Computed values

| formula | case | method | remark | adsorption energy for molecular (undissociated) adsorption, negative if favorable [eV] |
|---|---|---|---|---|
| bare tungsten(110) | (dimethylamino)dimethyl(3,3,3-trifluoropropyl)silane adsorbed, 1.13 nm² periodic slab model | RPBE//r²SCAN+rVV10 | not checked against measurements | 0.74 |